Simulation summary

According to PBEsol, a cobalt-on-nickel substitution (Co_Ni) in InNiNb4C2 (P-6m2, No. 187) (1 in 4) has a density of states within about 0.4 eV of the Fermi level of 0.514 states/eV per atom.
According to SG4, TcRb2CsO4 (I-42m, No. 121) (remark: doubtful: the cell and its end members may not have kept one structure) has an energy of mixing from Cs3TcO4 and Rb3TcO4 in the I-42m structure of -6.115 meV/atom.
According to HSE06, Y2MgTe4 (I41/amd, No. 141) has a calculated widest gap near the Fermi level of 1.273 eV and a calculated gap between filled and empty levels of 1.273 eV.
According to HSE06, a Mo2FeKO8(10-10) slab (P-3m1, No. 164) (14.8 Å film) (remark: doubtful: two programs disagree under PBEsol) has a largest spin moment on one atom of 4.215 μB.
At the r²SCAN level, a carbon-on-gallium substitution (C_Ga) (5-fold site) in Ga2GeO5 (Pnnm, No. 58) (1 in 8) shows a substitution energy of 6.35 eV.
At the r²SCAN level, a W4V5Nb(101) slab (P4/mmm, No. 123) (12.0 Å film) shows a density of states within about 0.2 eV of the Fermi level of 0.890 states/eV per atom.
According to HSE06, the (10-10) surface of Zr2Pd4ZnAl (P-3m1) (11.1 Å film) (remark: doubtful: it includes the strain energy of another functional's geometry) has a surface energy of 1.98 J/m².
According to MS-B86bl, a neutral palladium monovacancy (V_Pd) (11-fold site) in Pd5ScS (P4/mmm, No. 123) (28-atom cell, from the pure elements) (remark: doubtful: it includes the strain energy of another functional's geometry) has a defect formation energy of 1.01 eV.
At the N12 level, a cubic calcium zirconium hexafluoride(001) slab (8.5 Å film) shows an ionization potential of 9.82 eV.
At the vdW-DF-C09 level, a neutral Mn vacancy in CrMn2C (Cmcm) (24-atom cell, from the pure elements) (remark: doubtful: it includes the strain energy of another functional's geometry) shows a defect formation energy of 2.38 eV.
At the PBEsol level, neutral antisite nitrogen on the carbon sublattice (N_C) (3-fold site) in CuK3C4N4 (R3c, No. 161) (24-atom cell, from the pure elements) shows a defect formation energy of 0.86 eV.
According to r²SCAN, neutral antisite platinum on the gallium sublattice (Pt_Ga) (site 2 of 3) in Ga4PtRh3Sr2 (P-4m2, No. 115) (30-atom cell) has a density of states within about 0.4 eV of the Fermi level of 0.406 states/eV per atom.